[r²SCAN+rVV10] W_Co substitutional defect at the coincidence interface of CoSi2(111) terminated by Si and two graphene layers, one solute atom per 1.10 nm², matched at 3:7 surface cells, rotated by 10.9°, graphene strained by 0.1% and 0.1% (remark: not checked against measurements; an idealized interface, with no sites tried inside the graphene): segregation energy from its most stable form, off the lattice sites beside an empty Co site, in bulk CoSi2 (negative if bound) (most stable site) = -0.70 eV
[ωB97M-V/SMD//B3LYP-D4] the aqueous cleavage of the Si-O bond of SiF3-OZr(OH)3 (a cluster model of a silicate of Zr) by OH⁻, 3 further explicit waters, etchant at 1 mol/L, associative path (remark: this method missed its lab check; the metal has fewer neighbors than in many solids, so may react far more easily than its film; the metal may hold too few waters; forms with a further bridge, which can be much lower, were left out): overall free-energy barrier ΔG‡ (25 °C, largest climb from the reactants or any earlier minimum) = 43.9 kJ mol⁻¹, log10(k_Eyring/s⁻¹) per bond at 25 °C with 1 mol/L etchant = 5.1